First-principles data

Hf₃VSe₈ [R3̄m, no. 166] | r2SCAN+rVV10 | plasma frequency: 1.40 eV | Fermi-surface rms average of v_F: 2.78 ×10⁵ m/s | ρ_0λ product: 76.3 ×10⁻¹⁶ Ω m² | lowest Drude plasma frequency: 0.34 eV | plasma frequency along the direction where it is highest: 1.70 eV | product of bulk resistivity and mean free path (ρ_0λ) along the optimal axis: 52.3 ×10⁻¹⁶ Ω m²
Pd₂GeSb [P2₁/c, no. 14] | r²SCAN | plasma frequency: 4.62 eV | Fermi-surface rms average of v_F: 6.50 ×10⁵ m/s | ρ_0λ product: 15.9 ×10⁻¹⁶ Ω m² | lowest Drude plasma frequency: 4.06 eV | plasma frequency along the direction where it is highest: 5.10 eV | product of bulk resistivity and mean free path (ρ_0λ) along the optimal axis: 13.6 ×10⁻¹⁶ Ω m²